| compound | space group | theory | remark | E_f [eV/atom] |
|---|---|---|---|---|
| C2H14F4O5TeZr | P-1 | SevenNet-0+D3(BJ) (machine-learned potential) | - | -1.3 |
| Co7Ag | P-6m2 | MACE-MPA-0 (machine-learned potential) | - | 0.2 |
| Mg10N4SeS3 | P1 | PET-OMAD-S (machine-learned potential) | - | -1.0 |
| MnCrB4 | P6/mmm | PET-OMat-S (machine-learned potential) | - | -0.3 |
| Cs2LiCoF6 | P-3m1 | MS-B86bl | - | -2.4 |
| In6PSb5 | Pmmm | PBEsol | - | 0.1 |
| Zn2Ge2Sb3P | C2 | r2SCAN-L | doubtful: it includes the strain energy of another functional's geometry | -0.1 |
| Nb3Mn5Co3Zn | P3m1 | PBEsol | - | -0.2 |